Crystal; Space group; System; Functional; Remark; Result
Ru2Cr2Ti2ZrHf; P-4m2, no. 115; -; r²SCAN; doubtful; "elastic stiffness constant C13 96.83 GPa; elastic stiffness constant C33 264.0 GPa; elastic stiffness constant C44 70.34 GPa; largest local magnetic moment (spin contribution) 2.616 μB; isotropic Poisson ratio (VRH) 0.288; longitudinal acoustic velocity (polycrystalline average) 5.386 km s⁻¹"
CuCo3AlTa; R3m, no. 160; -; r²SCAN; doubtful: it includes the strain energy of another functional's geometry; formation enthalpy -0.1 eV atom⁻¹
Mo2Hf3Se9Te; P3m1, no. 156; -; r²SCAN; doubtful: it includes the strain energy of another functional's geometry; formation enthalpy -1.0 eV atom⁻¹
RuP4; C2221; on the lattice of FeP4; HSE12; -; effective mass of electrons 0.34 m0
PbSiGe2; Amm2, no. 38; -; PET-OMat-S (machine-learned potential); -; lowest ω_opt(Γ) (< 0 if imaginary) 31.46 1/cm
Zn2Ag2Ca3P4; P-3m1, no. 164; -; PET-OMat-S (machine-learned potential); -; mean atomic volume 21 Å³/atom
PbCdAg2S3Te; Cm, no. 8; -; HISS; doubtful; computed direct band gap 0.685 eV
CuRh6Mg; C2/m, no. 12; -; PET-OMat-S (machine-learned potential); -; "Voigt–Reuss–Hill shear modulus 91.87 GPa; Young's modulus (Voigt–Reuss–Hill average) 238.2 GPa; isotropic Poisson ratio (VRH) 0.296; longitudinal acoustic velocity (polycrystalline average) 5.516 km s⁻¹; v_t (polycrystal) 2.968 km s⁻¹; Debye temperature from elastic constants 409.0 K"
CsRbLiSb; P21/m; -; GGA-PBEsol; -; mean atomic volume 40 Å³/atom
Sr2LiCuP2; Pmm2; -; PET-MAD-S 1.6 (machine-learned potential); -; formation enthalpy -1.0 eV atom⁻¹
FePdAs; P4/nmm; -; r2SCAN-L; -; formation enthalpy -0.2 eV atom⁻¹
GaPtIrFe; F-43m, no. 216; -; HSE; -; mean atomic volume 14 Å³/atom
AuFeSb4; P2/m, no. 10; (001) plane strained biaxially by -1.5%; v2-sregTM; -; N(E) within ~0.2 eV of E_F 0.415 states/eV per atom
Sn2Ge2SeTe3; Pm, no. 6; -; rev-vdW-DF2; -; mean atomic volume 29 Å³/atom
MnBa2SeO6; P4/mmm, no. 123; at the lattice parameters of Ba2MnTeO6; GGA-PBEsol; -; magnetic moment per atom 0.3 μB/atom
Ni5PdAl2; I4/mmm; -; r²SCAN; -; magnetic moment per atom 0.2 μB/atom
W6CoPtNi4; Amm2; -3% biaxial strain in the (100) plane; r2SCAN+SOC; -; N(E) within ~0.4 eV of E_F 0.747 states/eV per atom
Pb2CdBeTe4; P3m1; -; r²SCAN; -; hole effective mass (harmonic mean over directions) 0.551 m0
RuK2O2F4; C2/m, no. 12; -; GGA-PBEsol; doubtful; effective mass of electrons 5.66 m0
BaCaRh2O8; C2; -; PBEsol+DMFT; -; "largest persistent d-electron local moment in the paramagnet 0.688 μB; maximum short-time (τ = 0) d-shell moment 1.567 μB"
Zn4HgTe5; R3m, no. 160; -; HSE; -; computed E_gap 1.3 eV
Na2CaHfTe4; P2/m; +2% biaxial strain in the (010) plane, other dimensions held; HSE; -; "average nearest-neighbour interatomic distance 3.049 angstrom; d_min(Hf–first shell) 2.906 angstrom; distance from Hf to its farthest first-shell neighbor 2.960 angstrom"
Sn2S3Se; P-1, no. 2; -; DFT-LDA; -; hole effective mass (harmonic mean over directions) 1.751 m0
AuAgRb8Br6; Immm, no. 71; at the lattice parameters of Cs8AgAuBr6; GGA-PBEsol; -; hole effective mass (harmonic mean over directions) 2.992 m0